DFT results

Within r²SCAN + T-matrix and Boltzmann transport, substitutional strontium on the silicon site in 3C-silicon carbide [F-43m] (charge +2, 2 unpaired electrons, no free-carrier scattering, 1e20 defects/cm³, 300 K, relaxation-time approximation) (remark: this method missed its lab check on dopants that give free carriers; the defect's scattering is probably a little low; leaves out scattering by the defect's spin or reorientation; may not be converged in the phonon mesh) is found to have a vibrational frequency below which modes carry 50% of the phonon heat flux of 4.1 THz and a phonon mean free path Λ corresponding to a normalized cumulative thermal conductivity of 50% of 270 nm.

Within r²SCAN + T-matrix and Boltzmann transport, an interstitial arsenic atom in c-boron nitride (charge +3, no free-carrier scattering, 1e20 defects/cm³, 300 K, relaxation-time approximation) (remark: this method missed its lab check on dopants that give free carriers; the defect's scattering is probably a little low) is found to have a vibrational frequency below which modes carry 50% of the phonon heat flux of 4.7 THz and a phonon mean free path Λ corresponding to a normalized cumulative thermal conductivity of 50% of 350 nm.

Within r²SCAN + T-matrix and Boltzmann transport, an interstitial copper atom in alpha-alumina (charge +1, no free-carrier scattering, 1e20 defects/cm³, 300 K, relaxation-time approximation) (remark: this method missed its lab check on dopants that give free carriers; the defect's scattering is probably a little low; rough, as an atom is too loosely held to be harmonic) is found to have a vibrational frequency below which modes carry 50% of the phonon heat flux of 4.6 THz and a phonon mean free path Λ corresponding to a normalized cumulative thermal conductivity of 50% of 50 nm.

The O vacancy in rhombohedral indium gallium zinc oxide (ZnInGaO4) [R3m] (ordered model, (1 Ga + 3 Zn)-coordinated O site, charge +2, no free-carrier scattering, 1e20 defects/cm³, 300 K, relaxation-time approximation) was studied in PBEsol (partly with r²SCAN force constants) + T-matrix and Boltzmann transport (remark: the same calculation in r2SCAN missed its lab check on dopants that give free carriers; the defect's scattering is probably a little low; the real, disordered material conducts heat much less well; a lower structure may have been missed; this charge state may not be the stable one), where its vibrational frequency below which modes carry 50% of the phonon heat flux equals 1.3 THz and its phonon mean free path Λ corresponding to a normalized cumulative thermal conductivity of 50% equals 250 nm.

Within r²SCAN + T-matrix and Boltzmann transport, an interstitial copper atom in indium arsenide (InAs) (charge +1, no free-carrier scattering, 1e20 defects/cm³, 300 K, relaxation-time approximation) (remark: this method missed its lab check on dopants that give free carriers; the defect's scattering is probably a little low; the host's gap nearly or wholly closes in this functional) is found to have a vibrational frequency below which modes carry 50% of the phonon heat flux of 0.94 THz and a phonon mean free path Λ corresponding to a normalized cumulative thermal conductivity of 50% of 410 nm.

Within HSE06 (partly with r²SCAN force constants) + T-matrix and Boltzmann transport, Ta on Si's site in diamond cubic Si [Fd-3m] (charge +1, Ta relaxed off the site, no free-carrier scattering, 1e20 defects/cm³, 300 K, relaxation-time approximation) (remark: the same calculation in r2SCAN missed its lab check on dopants that give free carriers; from a small supercell, whose images affect the defect strongly) is found to have a vibrational frequency below which modes carry 50% of the phonon heat flux of 1.1 THz and a phonon mean free path Λ corresponding to a normalized cumulative thermal conductivity of 50% of 1100 nm.

B on In's site in zinc-blende InP [F-43m] (neutral, 1e20 defects/cm³, 300 K, relaxation-time approximation) was studied in r²SCAN + T-matrix and Boltzmann transport (remark: this method missed its lab check), where its vibrational frequency below which modes carry 50% of the phonon heat flux equals 1.2 THz and its phonon mean free path Λ corresponding to a normalized cumulative thermal conductivity of 50% equals 480 nm.

An interstitial fluorine atom in gallium nitride (GaN) (charge -1, no free-carrier scattering, 1e20 defects/cm³, 300 K, relaxation-time approximation) was studied in HSE06 (partly with r²SCAN force constants) + T-matrix and Boltzmann transport (remark: the same calculation in r2SCAN missed its lab check on dopants that give free carriers; the defect's scattering is probably a little low), where its vibrational frequency below which modes carry 50% of the phonon heat flux equals 2.5 THz and its phonon mean free path Λ corresponding to a normalized cumulative thermal conductivity of 50% equals 640 nm.